First-principles data

Compound; System; Method; Remark; Result
(110)-oriented germanium in which every top surface atom carries one F atom; "etch step (*Ge)GeF3 + HF(g) → *GeH + GeF4(g) (HF breaking the last Ge-Ge back bond; once the site has reacted with 2 F2), 1.36 nm² cell"; HSE06-D3(BJ)//r2SCAN+rVV10; not checked against measurements; energy change on adsorption of the intact reactant (negative if bound) -0.20 eV
(111)-oriented silicon in which every top surface atom carries one F atom; "etch step (*Si)2SiF2 + Br2(g) → (*Si)SiBrF2 + *SiBr (Br2 breaking the Si-Si back bond; once the site has reacted with 1 F2), 1.15 nm² cell"; rev-vdW-DF2//r2SCAN+rVV10; "not checked against measurements; an adsorbed atom starts beneath the surface"; energy change on adsorption of the intact reactant (negative if bound) -0.21 eV
α-cristobalite SiO2(101) terminated by 4.9 non-geminal single silanol groups per nm²; "reaction O-WCl4* + H2S → O-WCl3(SH)* + HCl (co-reactant's ligand exchange; following O-H* + WCl5 → O-WCl4* + HCl; the grafted W is bonded to one O and one OH of the surface), 1.63 nm² cell"; HSE06-D3(BJ)//r2SCAN+rVV10; not checked against measurements; "energy of adsorption before reaction, with negative values for bound states -0.97 eV; reaction energy from separated reactants to separated products -0.11 eV; reaction energy from separated reactants to separated products, best site found -0.24 eV; reaction energy to the adsorbed product state, referenced to the separated reactants, before desorption -0.22 eV; E_des of the gaseous product 0.11 eV"